DFT results

According to LDA, Cd3SO6 (space group P21/m) has a mean atomic volume of 12.5 A^3/atom.

According to PBEsol, ordered Si₀.₅Ge₀.₅ (space group P3m1) has a mean atomic volume of 21.4 A^3/atom.

At the PET-OMat-S (machine-learned potential) level, ordered SnGe₀.₅Si₁.₅N₄ (space group Pm) ((010)-plane biaxial strain: -3%) shows a mean atomic volume of 12.2 A^3/atom.

At the PET-MAD-S 1.6 (machine-learned potential) level, Sr2Cu2SiGe (space group Pmm2) (-2% biaxial strain in the (001) plane) shows a mean atomic volume of 22.5 A^3/atom.